Task: estimate the revTPSS result for As3BiNi4 (No. 25).
Answer: density of states within about 0.4 eV of the Fermi level 0.631 states/eV per atom

Task: estimate the DFT (PBEsol) result for AgFeAs (P4/nmm).
Answer: formation energy -0.02 eV/atom

Task: estimate the r²SCAN+D3(BJ)-ATM result for Hf2SSe7Sn2 (No. 8).
Answer: computed band gap 0.83 eV

Task: estimate the DFT-LDA result for AgAlSb2Se5 (No. 156).
Answer: density of states within about 0.2 eV of the Fermi level 0.162 states/eV per atom